## Rb₂MoOBr₅ (No. 107)
r2SCAN+U+rVV10 results
largest spin moment within a sphere: 0.43 μB

## Zr2Cu5Al (Pbam)
r2SCAN results
electrons per atom (filled shells, Zr 4d): 3.2
band centre from the Fermi level (filled shells, Zr 4d): -2.11 eV
electrons per atom (filled shells, Cu 3d): 9.7
band centre from the Fermi level (filled shells, Cu 3d): -3.40 eV
electrons per atom (filled shells, Al 3p): 2.8
band centre from the Fermi level (filled shells, Al 3p): -3.45 eV